- bare TiN (100) substrate, O atom (bonded to Mo, and to Ti of the surface; one of 2 alike) of intact adsorbed MoO2Cl2, 0.86 nm⁻² coverage: r2SCAN+rVV10 O–Mo bond length 1.86 Å, O–Ti(surf) bond length 1.92 Å, height above the topmost non-hydrogen atom of the adsorbate-free surface 2.0 Å
- Ir(111) with a quarter monolayer of O adsorbed at fcc hollows in a (2×2) pattern, O atom (bonded to Mo) of intact adsorbed MoO2Cl2, 0.98 nm⁻² coverage: r2SCAN+rVV10 (remark: a bond of the surface opens) O–Mo bond length 1.68 Å, height above the topmost non-hydrogen atom of the adsorbate-free surface 3.2 Å
- pristine anatase TiO2(101), O atom (bonded to Mo, and to Ti of the surface) of intact adsorbed MoO2Cl2, 0.86 nm⁻² coverage: r2SCAN+rVV10 (remark: partly dissociated, with a bond stretched by over 18%) O–Mo bond length 1.75 Å, O–Ti(surf) bond length 2.17 Å, height above the topmost non-hydrogen atom of the adsorbate-free surface 1.1 Å
- pristine am-InGaZnO4 surface, O atom (in ClMoO2; bonded to Mo) of reacted MoO2Cl2 (split into ClMoO2 (on Ga and O) and Cl (on Zn)), 0.86 nm⁻² coverage: r2SCAN+rVV10 (remark: one small patch, and a learned potential made the glass; other products may be lower) O–Mo bond length 1.67 Å, height above the topmost non-hydrogen atom of the adsorbate-free surface 2.3 Å
- bare RuAl(110), O atom (in Cl3MoO; bonded to Mo, and to Al of the surface) of reacted MoOCl4 (split into Cl3MoO (on Al and Ru) and Cl (on Al and Ru)), coverage 1.00 per nm²: r2SCAN+rVV10 (remark: other products may be lower) O–Mo bond length 1.79 Å, O–Al(surf) bond length 1.92 Å, height above the topmost non-hydrogen atom of the adsorbate-free surface 1.9 Å
- alpha-quartz SiO2(0001) bearing 9.7 geminal silanol groups per square nanometer, O atom (bonded to Mo) of intact adsorbed MoOCl4, 0.70 nm⁻² coverage: r2SCAN+rVV10 O–Mo bond length 1.65 Å, height above the topmost non-hydrogen atom of the adsorbate-free surface 4.3 Å
- clean (100) surface of silicon with p(2×2) ordering of buckled dimers, O atom (in ClMoO2; bonded to Mo, and to Si of the surface) of the adsorbed product of the step MoO2Cl2 → MoO2Cl* + Cl*, 0.85 nm⁻² coverage: r2SCAN+rVV10 (remark: the product may have lower forms) O–Mo bond length 1.91 Å, O–Si(surf) bond length 1.67 Å, height above the topmost non-hydrogen atom of the adsorbate-free surface 1.2 Å
- bare Mo(110), O atom (in MoO2; bonded to Mo, and to 3 Mo of the surface) of the adsorbed product of the step MoO2Cl* → MoO2* + Cl* (earlier: MoO2Cl2 dissociates at its bond to Cl), coverage 0.89 per nm²: r2SCAN+rVV10 (remark: the product may have lower forms) O–Mo bond length 2.03 Å, shortest O–Mo bond length to the surface 2.08 Å, longest O–Mo bond length to the surface 2.25 Å, height above the topmost non-hydrogen atom of the adsorbate-free surface 1.4 Å
- bare cubic TaN(100), distorted, O atom (bonded to Mo, and to Ta of the surface; one of 2 alike) of intact adsorbed MoO2Cl2, coverage 0.65 per nm²: r2SCAN+rVV10 (remark: the thin slab distorts; the surface is metastable, as it has a lower form) O–Mo bond length 1.95 Å, O–Ta(surf) bond length 1.90 Å, height above the topmost non-hydrogen atom of the adsorbate-free surface 1.6 Å
- adsorbate-free Ru(0001), O atom (in Cl2MoO; bonded to Mo, and to Ru of the surface) of the adsorbed product of the step MoO2Cl2 → MoOCl2* + O*, 0.99 nm⁻² coverage: r2SCAN+rVV10 (remark: the product may have lower forms) O–Mo bond length 1.76 Å, O–Ru(surf) bond length 2.10 Å, height above the topmost non-hydrogen atom of the adsorbate-free surface 2.1 Å
- hydroxylated (-111) face of monoclinic-phase HfO2 bearing 2.3 terminal and 2.3 bridging OH groups per square nanometer, surface O atom (bonded to Mo of the adsorbate; accepting an H bond from O; 0.7 Å above the adsorbate-free surface's top heavy atom) beside the adsorbed product of the step O-H* + MoOCl4 → O-MoOCl3* + HCl, 0.76 nm⁻² coverage: r2SCAN+rVV10 (remark: the product may have lower forms) O(surface)-Mo(adsorbate) bond distance 1.71 Å, H-bond distance as acceptor, measured to the H on the donor O 1.68 Å
- adsorbate-free Rh(111), O atom (bonded to Mo, and to Rh of the surface; one of 2 alike) of intact adsorbed MoO2Cl2, 1.01 nm⁻² coverage: r2SCAN+rVV10 (remark: at best metastable, as a reacted form is lower) O–Mo bond length 1.77 Å, O–Rh(surf) bond length 2.07 Å, height above the topmost non-hydrogen atom of the adsorbate-free surface 2.2 Å
- adsorbate-free Al(111), O atom (in ClMoO2; bonded to Mo, and to Al of the surface; one of 2 alike) of the adsorbed product of the step MoO2Cl2 → MoO2Cl* + Cl*, 0.91 nm⁻² coverage: r2SCAN+rVV10 (remark: not fully relaxed in its magnetic state; the product may have lower forms) O–Mo bond length 1.83 Å, O–Al(surf) bond length 1.82 Å, height above the topmost non-hydrogen atom of the adsorbate-free surface 2.0 Å